Calculated properties

The (111) surface of LaSnBi in P4/nmm was studied in r2SCAN+rVV10, where its electron work function equals 3.85 eV.
Within r²SCAN, the Fe₇Al₃ (0 1 0) surface in C2/m, monoclinic is found to have an electron work function of 4.59 eV.
Within PBEsol, the (10-12) surface of AlB2-type TiB2 in P6/mmm is found to have an electron work function of 4.10 eV. As measured, TiB2 (P6/mmm) has a work function of 3.95 eV (Richardson constant A = 35 A/cm2/K2, thermionic emission).
the Ba₅In₂Bi₆ (1 3 0) surface in Pbam, orthorhombic was studied in r2SCAN+rVV10, where its electron work function equals 3.54 eV.
the C40 NbSi₂ (101̄1) surface in P6₂22, hexagonal was studied in r²SCAN, where its electron work function equals 4.68 eV. Experimentally, NbSi2 (P6222) has a work function of 4.2 eV.
Within r²SCAN, the Pd₄Cu₃ (4 0 1̄) surface in C2/m, monoclinic is found to have an electron work function of 4.92 eV.
Within r²SCAN, the NbNiAs (2 1 0) surface in Pnma, orthorhombic (nonmagnetic calculation) is found to have an electron work function of 4.41 eV.
The (211) surface of Hf2RuOs in Fm-3m was studied in r2SCAN+rVV10, where its electron work function equals 3.67 eV.
Within r²SCAN, the (110) surface of TiRe in Pm-3m is found to have an electron work function of 4.73 eV.
Within r²SCAN, the Nb₄CrSi₃ (2 1 1) surface in I4/mcm, tetragonal is found to have an electron work function of 3.68 eV.
The (10-14) surface of Zr2NiAs2 in P63/mmc (no spin) was studied in r²SCAN, where its electron work function equals 4.00 eV.
the HfSnSe (1 0 1) surface in P4/nmm, tetragonal was studied in r²SCAN, where its electron work function equals 4.65 eV.
Within r²SCAN, the TiPdSi (1 0 1) surface in Pnma, orthorhombic is found to have an electron work function of 4.04 eV.
the Ti₂Ga₃ (1 0 0) surface in P4/m, tetragonal was studied in r²SCAN, where its electron work function equals 4.50 eV.
Within r²SCAN, the (110) surface of Ta2Ni3 in P4/nmm (no spin) is found to have an electron work function of 4.75 eV.
Within r²SCAN, the Nb₄AlC₂ (0 2 3) surface in Cmcm, orthorhombic is found to have an electron work function of 3.72 eV.
the Ta₂ZnGa₂Al₃ (1 1 0) surface in P4̄m2, tetragonal was studied in r²SCAN, where its electron work function equals 4.22 eV.
Within r2SCAN+rVV10, the (112) surface of ZrCoP in Pnma (no spin) is found to have an electron work function of 3.99 eV.
The (105) surface of Fe5Co4 in I4/mmm was studied in r²SCAN, where its electron work function equals 4.34 eV.
The (010) surface of Ca2In in Pnma was studied in r2SCAN+rVV10, where its electron work function equals 3.27 eV.
Within r²SCAN, the Ni₅GeSi (1 0 2) surface in P4/mmm, tetragonal (nonmagnetic calculation) is found to have an electron work function of 4.76 eV.
Within r²SCAN, the (10-13) surface of TiNbN2 in P63/mmc is found to have an electron work function of 3.30 eV.
Within r2SCAN+rVV10, the (150) surface of Sb5Se in Imm2 is found to have an electron work function of 4.51 eV.
Within r2SCAN+rVV10, the Hf₂Ag (1 0 1) surface in I4/mcm, tetragonal is found to have an electron work function of 3.98 eV.
Within r²SCAN, the InIrO₄ (1 1 0) surface in P2/c, monoclinic is found to have an electron work function of 6.57 eV.
Within r²SCAN, the Hf₂Au (0 0 1) surface in I4/mmm, tetragonal is found to have an electron work function of 4.51 eV.
the Er₅Sc₂Pd₂Te₂ (0 1 0) surface in Imm2, orthorhombic was studied in r²SCAN, where its electron work function equals 3.53 eV.
Within r²SCAN, the Mn₃Fe (1 1 0) surface in Pmmm, orthorhombic is found to have an electron work function of 4.53 eV.
the Zr₅Sn₃C (213̄0) surface in P6₃/mcm, hexagonal was studied in r2SCAN+rVV10, where its electron work function equals 4.46 eV.
The (20-1) surface of Zr2NiGe2 in C2/m (no spin) was studied in r²SCAN, where its electron work function equals 3.26 eV.
the Ti₆PtSb (2 0 1) surface in Pm3̄, cubic was studied in PBEsol, where its electron work function equals 3.99 eV.
the Y₂BiO₂ (1 0 5) surface in I4/mmm, tetragonal was studied in r²SCAN, where its electron work function equals 3.71 eV.